First-principles data

At the PET-OMat-S (machine-learned potential) level, La3As2S (Immm) shows a lowest Γ-point phonon frequency excluding acoustic modes (imaginary reported as negative) of 90.08 cm-1.
At the SevenNet-0 (machine-learned potential) level, YMnNiGe₂ (I-4m2, tetragonal) shows a lowest Γ-point phonon frequency excluding acoustic modes (imaginary reported as negative) of 78.79 cm-1.
At the PBEsol level, Mn3Co (P4/mmm) (remark: doubtful) shows a lowest Γ-point phonon frequency excluding acoustic modes (imaginary reported as negative) of 204.8 cm-1.
According to MACE-MPA-0 (machine-learned potential), CdHgOSe (Pca21) has a lowest Γ-point phonon frequency excluding acoustic modes (imaginary reported as negative) of 27.55 cm-1.
According to MACE-MPA-0 (machine-learned potential), TiMnGaC (P6₃mc, hexagonal) has a lowest Γ-point phonon frequency excluding acoustic modes (imaginary reported as negative) of 75.27 cm-1.
According to PBEsol, Ba₂LaAu (P4mm, tetragonal) has a lowest Γ-point phonon frequency excluding acoustic modes (imaginary reported as negative) of 32.57 cm-1.
At the PET-OMAD-S (machine-learned potential) level, HgGe₂S₂ (R-3m, rhombohedral) shows a lowest Γ-point phonon frequency excluding acoustic modes (imaginary reported as negative) of 19.24 cm-1.
According to EAM (force field), CoAl₁₂ (Im-3, cubic) has a lowest Γ-point phonon frequency excluding acoustic modes (imaginary reported as negative) of 82.32 cm-1.